DFT results

r²SCAN+rVV10 gives calcium yttrium selenide (Ca4YSe5) (space group I4/m) (remark: metallic, and in good metals electrons carry most of the heat) a K/G of 1.49, a longitudinal sound velocity of 5.17 km s⁻¹, a shear sound velocity of 3.08 km s⁻¹, an average acoustic velocity of 3.41 km s⁻¹, a T_Debye of 347 K and a minimum phonon thermal conductivity of 0.74 W/m-K.